According to HSE06 on r2SCAN geometries, an In atom (bonded to 5 O; to 6 O without the defect; 2.75 Å from the defect) at an O vacancy holding two H (charge 0; as two H on metals; the missing O was bonded to 4 In; nearest metals In at 2.1 Å, In at 2.3 Å, In at 2.4 Å, In at 2.8 Å and Zn at 3.7 Å) in amorphous indium-zinc oxide (2:1 In:Zn) (remark: such values missed their lab check, which had only other elements; a learned potential made the glass) has a C_Q (e²qQ/h) of ¹¹⁵In of -127 MHz.